DFT results

Within MN12-L, hexagonal Mg2ZnBN3 (P6_3/mmc, no. 194) is found to have an electron band mass of 0.20 m_e.